* Mo((CH3)3CN)2(N(CH3)2)2 adsorbed on Mo(321) precovered with 16.2 B per nm², simulation cell of 1.67 nm² in the surface plane: rev-vdW-DF2 (remark: an adsorbed state may be short-lived) net Bader charge of the adsorbate -1.21 e, ΔWF on adsorption -1.47 eV, highest harmonic vibrational frequency of the adsorbate 3078 cm-1
* CH₃CHOH adsorbed on Ru(0001) with a precoverage of 2.9 PF₃ nm⁻², simulation cell of 1.02 nm² in the surface plane: rev-vdW-DF2 net Bader charge of the adsorbate -0.16 e, ΔWF on adsorption -0.47 eV, highest harmonic vibrational frequency of the adsorbate 3527 cm-1
* CO adsorbed on Ir(211) already carrying 9.1 O adatoms per square nanometre, simulation cell of 1.09 nm² in the surface plane: rev-vdW-DF2 (remark: the layer has a lower arrangement that the search missed; the search may have missed a lower arrangement of the layer) net Bader charge of the adsorbate -0.03 e, ΔWF on adsorption -0.08 eV, highest harmonic vibrational frequency of the adsorbate 2043 cm-1
* TaF₅ adsorbate on the Si termination of TaSi₂(101̄2) with an existing N(CH₃)₂ adlayer (3.9 N(CH₃)₂ nm⁻²), simulation cell of 1.53 nm² in the surface plane: rev-vdW-DF2 net Bader charge of the adsorbate -0.14 e, ΔWF on adsorption 0.44 eV, highest harmonic vibrational frequency of the adsorbate 682 cm-1